crystal, space group, theory, result
Na2CdSiS2Se2, Fmm2, LDA, electron effective mass 0.21 mₑ
rhombohedral Ag₂SrGeCl₆, R3, HSE06, "calculated direct gap E_g,dir 4.476 eV"